{"formula": "Cl₈Li₃Os", "sg": "C222, #21", "xc": "r2SCAN", "cohesive energy with spin-orbit coupling [eV/atom]": 3.19}
{"formula": "Sc3Ni4B4C3", "sg": "I4/mmm", "xc": "r2SCAN", "interband ε2 (0.5 eV)": 35, "interband ε2 (0.75 eV)": 52, "interband ε2 (1 eV)": 29, "interband ε2 (1.25 eV)": 23, "interband ε2 (1.5 eV)": 19, "interband ε2 (2 eV)": 19}
{"formula": "FeRu₅Sc₆", "sg": "Immm, #71", "xc": "r2SCAN", "net magnetic moment [μB/atom]": 0.0}
{"formula": "HfRuTi₂", "sg": "P4/mmm, #123", "xc": "r2SCAN", "quadrupole coupling size (Ti) [MHz]": 3.76, "highest NQR line (Ti) [MHz]": 0.807, "field gradient Vzz (Ru) [×10²¹ V/m²]": 0.20, "field gradient's asymmetry (Ru)": 0.00, "quadrupole coupling size (Ru) [MHz]": 2.25, "highest NQR line (Ru) [MHz]": 0.675}
{"formula": "BaBi₃", "sg": "Pm3̄m, #221", "xc": "r²SCAN+rVV10", "states at the Fermi level [per eV per atom]": 0.51}
{"formula": "O₄SiSr₂", "sg": "P2₁/m, #11", "xc": "r2SCAN", "electron mass (along b) [m_e]": 0.38, "electron mass (at 7° from the normal to the bc plane) [m_e]": 0.46, "electron mass (at 7° from c) [m_e]": 0.57}
{"formula": "InNi₉Si₂", "sg": "P4/mmm, #123", "xc": "r2SCAN", "unscreened plasma energy of free electrons [eV]": 2.50, "least unscreened plasma energy over polarisations [eV]": 2.07, "lowest plasmon [eV]": 18.33, "plasmonic quality −ε1/ε2 at 633 nm": 0.54, "sunlight absorbed by an opaque piece [%]": 33, "daylight through a 10 nm film [%]": 21}
{"formula": "ScFe5", "sg": "F-43m", "xc": "r2SCAN", "interband ε2 (3 eV)": 15, "interband ε2 (5 eV)": 8.0}